Task: estimate the r2SCAN+rVV10 result for a single P adatom on monolayer MoTe$_{2}$ (remark: not checked against measurements).
Answer: E$_{ads}$ (vs. isolated atom, negative = bound) -0.686 eV

Q: What does RPBE give for a single rhenium atom on the (100) face of nickel (remark: the same calculation in r2SCAN+rVV10 missed its lab check on metal adatoms; the adatom is metastable, as it's lower once it enters or rearranges the surface)?
A: The E$_{ads}$ (vs. isolated atom, negative = bound) is -4.393 eV.